PBE+D3 predicts that In$_{2}$GaAlAs$_{2}$P$_{2}$ in Pmm2, orthorhombic (superlattice, 1/1 stacking) has a conduction-band effective mass of 0.08 m0. mBJ gives Na$_{2}$MgGeO$_{4}$ in C2/m, monoclinic a conduction-band effective mass of 0.51 m0. DFT (PBEsol) gives Pb$_{2}$BiTaO$_{6}$ in Amm2, orthorhombic a conduction-band effective mass of 0.53 m0. r²SCAN+D4 gives ordered MgS$_{0.25}$Se$_{0.25}$Te$_{0.5}$ in P4mm a conduction-band effective mass of 0.29 m0. DFT (PBEsol) predicts that ScInB$_{2}$O$_{6}$ in R$\bar{3}$, rhombohedral (superlattice, 1/1 stacking) has a conduction-band effective mass of 0.68 m0. DFT-LDA gives Sc4AlInN6 in Pmmn (2 + 2 superlattice) a conduction-band effective mass of 0.37 m0. BLYP predicts that rhombohedral perovskite lanthanum aluminum oxide has a conduction-band effective mass of 1.24 m0. DFT (PBEsol) predicts that Ge$_{4}$S$_{2}$TeSe in Pm, monoclinic (superlattice, 3/3 stacking) (remark: doubtful: the gap is so narrow that the bands may be inverted) has a conduction-band effective mass of 0.16 m0. DFT (PBE) gives AlGaPAs in R3m, rhombohedral a conduction-band effective mass of 0.11 m0. DFT (PBEsol) predicts that half-Heusler ZrPdSn has a conduction-band effective mass of 0.52 m0. DFT (PBEsol) predicts that Ba2F2BrCl in P21/m (2 + 2 superlattice) has a conduction-band effective mass of 0.53 m0. DFT (PBEsol) predicts that ordered SnTe$_{0.25}$Se$_{0.25}$S$_{1.5}$ in C2, no. 5 (2/2 superlattice) has a conduction-band effective mass of 0.25 m0. DFT (r2SCAN) predicts that hafnium(IV) chloride in P2/c, monoclinic has a conduction-band effective mass of 2.55 m0. PBEsol+U gives cubic strontium zirconium oxide in Pm$\bar{3}$m, cubic a conduction-band effective mass of 0.48 m0. DFT (r2SCAN) predicts that K$_{2}$SnGeSb$_{2}$ in P3m1, trigonal (superlattice, 1/1 stacking) has a conduction-band effective mass of 0.19 m0. rev-vdW-DF2 predicts that ordered SnS$_{0.25}$Se$_{0.25}$Te$_{0.5}$ in Pm has a conduction-band effective mass of 0.21 m0. vdW-DF-cx gives CsCdBr3 in P63/mmc a conduction-band effective mass of 0.32 m0. DFT (PBE) predicts that NaAgCl$_{2}$ in P4/mmm, tetragonal (superlattice, 1/1 stacking) has a conduction-band effective mass of 0.31 m0. PBE+U gives FeSeS in P21212 (2 + 2 superlattice) a conduction-band effective mass of 0.63 m0. LAK predicts that Zn$_{2}$STe in P$\bar{4}$m2, tetragonal has a conduction-band effective mass of 0.21 m0. DFT (PBE) predicts that CsCaYTe3 in Cmcm has a conduction-band effective mass of 0.85 m0. BLYP predicts that MgCdTe$_{2}$ in P$\bar{4}$m2, tetragonal has a conduction-band effective mass of 0.13 m0. GLLB-SC gives SiGeTeS3 in P1 (1 + 1 superlattice) a conduction-band effective mass of 0.88 m0. DFT (PBE) predicts that MgGeAsP in P$\bar{4}$, tetragonal (superlattice, 2/2 stacking) has a conduction-band effective mass of 0.09 m0.